Simulation summary

r²SCAN predicts that Ti on Hf's site next to interstitial F in monoclinic HfO2 (P21/c) (in its lowest form at each charge) (remark: the pair may not be bound; the supercell may bias an open shell's anisotropy; not checked against measurements) has a lowest principal value of the elastic dipole (positive if it expands the crystal) (charge -3, Fermi level at the valence band top) of 1.5 eV, a middle principal value of the elastic dipole (positive if it expands the crystal) (charge -3, Fermi level at the valence band top) of 8.8 eV and a highest principal value of the elastic dipole (positive if it expands the crystal) (charge -3, Fermi level at the valence band top) of 13.9 eV.
RPBE//rev-vdW-DF2 gives SiFCH3* → SiCH3* + F* on the Si-terminated C54-TiSi2(111) surface an activation barrier from the adsorbed reactant of 0.73 eV.
PBE0-D3(BJ)//ωB97X-D3(BJ) gives the gas-phase dissociative electron attachment e⁻ + Al(allyl)Me2 → AlMe2 + allyl⁻ (remark: not checked against measurements) a thermochemical threshold energy at 0 K of 2.39 eV.
r2SCAN+rVV10//rev-vdW-DF2 gives the reaction CH3C(O)CC(CH)O* → CH2C(O)CC(CH)O* + H* on Mo(110) (remark: the same calculation in rev-vdW-DF2 missed its lab check) an activation barrier from the adsorbed reactant of 0.91 eV.
r²SCAN gives N on O's site in amorphous In-Ga oxide (In:Ga = 2:1) (charge 0, with N bonded to Ga at 1.93 Å, In at 2.25 Å, In at 2.25 Å, In at 2.28 Å) (remark: a learned potential made the glass) a Bader charge of that N of -1.24 e.
ωB97X-D3(BJ) gives the transition state of the gas-phase reaction MoOF4 + cyclo[NHSiH2NHSiH2] → MoO(NHSiH2NHSiH2F)F3 (singlet path; second reactant: a molecular model of a silazane ring of two Si; surface modeled: silicon nitride) a magnitude of the imaginary frequency of 78 cm-1 and a total Hirshfeld charge on the first reactant's atoms of -0.14 e.
optB88-vdW//r2SCAN+rVV10 gives the reaction [C2H3O2]* + HfCp2Cl2 → Cl* + [C2H3O2]Hf(C5H5)2Cl* (HfCp2Cl2 = dichlorobis(cyclopentadienyl)hafnium) at a full inhibitor layer of acetic acid (bound by AcOH → C2H3O2* + ½ H2; 7.6 per nm²) on clean Ru(0001) surface (surface cell area 1.57 nm²) (remark: not checked against measurements; from a constrained structure, not a true saddle) a transition-state energy (relative to the separated reactants) of 3.41 eV and an activation barrier (from the adsorbed state) of 4.01 eV.
ωB97M-V/SMD//B3LYP-D4 with no outer waters predicts that [Fe(C2O4)(OH)(H2O)3](aq) (octahedral, sextet, ligand bound by 2 carboxyl O; ligand, in any protonation state: oxalate) has a lowest Wiberg bond order from Fe to the ligand's carboxyl O of 0.23, a highest Wiberg bond order from Fe to the ligand's carboxyl O of 0.33, a Wiberg bond order from Fe to hydroxide of 0.62, a lowest Wiberg bond order from Fe to water of 0.18 and a highest Wiberg bond order from Fe to water of 0.19.
RPBE//r2SCAN+rVV10 gives the reaction Co* + PF3(g) → Co(PF3)* at the added Co atom (originally bonded to 3 Co) on Co(0001) with an adatom (1.31 nm² supercell) (remark: not checked against measurements; a state may be metastable) a reaction energy of the ligand's uptake of -0.62 eV.
ωB97M-V//ωB97X-D3(BJ) gives the gas-phase dissociation SiH3(NEt2)⁺ → SiH2(NEt2) + H⁺ (remark: not checked against measurements) a dissociation energy at 0 K of 9.39 eV.
r²SCAN gives an O atom (bonded to 1 Ga and 2 Zn; 3.56 Å from the defect) at an O vacancy holding one H (charge -1; as H on metal; the missing O was bonded to 1 In and 2 Ga; nearest metals Ga at 1.5 Å, Ga at 1.7 Å, In at 2.7 Å, Zn at 3.1 Å and In at 3.5 Å) in amorphous indium gallium zinc oxide with an atomic ratio of In:Ga:Zn = 1:3:2 (remark: not checked against measurements; a learned potential made the glass; metals trap two of the electrons, and in HSE06 such forms are almost never as stable as charge +1; without the cell's charged background, about 0.2 eV higher per unit of positive charge; with the core hole its sign may differ) an initial-state O 1s binding-energy shift (relative to its element's mean in the defect-free film) of -0.29 eV and an initial-state O 1s binding-energy shift (relative to the same atom without the defect) of 0.08 eV.
rev-vdW-DF2 gives outward diffusion of H at the Si-terminated MnP-type RhSi(011) surface (axes b < a < c, 1.3 H atoms/nm², from its most stable site 2.15 to 4.3 Å deep to that up to 2.15 Å deep) (remark: not checked against measurements) an overall barrier (without zero-point energy) of 0.41 eV, a zero-point correction to the barrier of 0.02 eV and a rate prefactor (300 °C) of 8.9e+12 s⁻¹.
LAK on r2SCAN geometries gives an O atom (bonded to 1 In and 2 Zn; 2.67 Å from the defect) at an O vacancy (charge +2; the missing O was bonded to 1 In, 2 Ga and 1 Zn; nearest metals Zn at 2.3 Å, In at 2.6 Å, Ga at 2.8 Å, Ga at 2.9 Å and Ga at 3.1 Å) in amorphous indium gallium zinc oxide with an atomic ratio of In:Ga:Zn = 1:3:6 (remark: such values missed their lab check; a learned potential made the glass) a quadrupole coupling C_Q of ¹⁷O of 5.64 MHz.
transition-state theory on optB88-vdW//r2SCAN+rVV10 gives the reaction O-H* + MoOCl4 → O-MoOCl3* + HCl at a full inhibitor layer of trimethoxy(propyl)silane (bound by Si(nPr)(OMe)3 + H* → SiC5H13O2* + CH4O; 2.8 per nm²) on amorphous SiO2 with 4.1 OH/nm² (at a gas pressure of 10 Pa, in a 1.45 nm² simulation cell) (remark: not checked against measurements; one patch of a glass that a learned potential made; the slab has a lower form; with estimated vibrations) a log10 of the net rate per site in s⁻¹, ignoring competing reactions (250 °C) of -23.3, a log10 of the net rate per site in s⁻¹, ignoring competing reactions (400 °C) of -18.3 and a log10 of the net rate per site in s⁻¹, ignoring competing reactions (550 °C) of -15.1.
r2SCAN on r2SCAN+rVV10 geometries predicts that the adsorbed product of the step O-H* + O-HfCl3* → (O)2HfCl2* + HCl (earlier: HfCl4 binds at O-H and loses Cl as HCl) on amorphous InGaZnO4 with 6.9 OH groups/nm² (adsorption density 0.86 nm⁻²) (remark: one small patch, and a learned potential made the glass; the surface is metastable, as it has a lower form; the product may have lower forms) has a shift of the vacuum level by the adsorbate (relative to the adsorbate-free surface) of 1.13 eV.
HISS + transition-state theory with a kT/h prefactor predicts that a threefold-coordinated C atom (Si_3≡C•) near the interface of SiO2 on polar 4H-SiC faces (0.8 Å into the 4H-SiC from interface 2, the C face, (000-1), of 4H-SiC against SiO2, total charge 0, reaction: C-H + H′2 → C-H′ + HH′) (remark: one path at one site in one model; the same calculation in HSE06 missed its lab check) has a log10 of the zero-point-corrected forward rate per second (at 125 °C) of -35.2, a log10 of the zero-point-corrected forward rate per second (at 400 °C) of -15.3, a log10 of the zero-point-corrected reverse rate per second (at 125 °C) of -35.2 and a log10 of the zero-point-corrected reverse rate per second (at 400 °C) of -15.3.